crystal; system; method; remark; mean reaction energy (from zero up to this coverage) [eV]
clean p(2×2)-reconstructed Ge(100) surface with asymmetric (buckled) dimers after uptake of 9.4 I atoms/nm²; reaction I(g) → I(surface), 1.28 nm² cell; rev-vdW-DF2//r2SCAN+rVV10; "r2SCAN+rVV10 missed its lab check on metals; a rebuilt layer, which a real surface needn't reach"; -2.16